First-principles data

hexagonal ScPtP (P6̄m2, hexagonal)
functional: r2SCAN+SOC
heat of formation: -1.3 eV/atom

cubic CaHfF₆
functional: DFT (PBEsol)
heat of formation: -3.9 eV/atom

rhombohedral HgIn₄P₄Se (R3m, rhombohedral)
functional: rMS-RPBEl
remark: doubtful: it includes the strain energy of another functional's geometry
heat of formation: -0.2 eV/atom

cubic ordered NbGe₀.₂₅Sn₀.₇₅ (P4̄3m, cubic)
functional: hybrid DFT (HSE06)
heat of formation: 1.3 eV/atom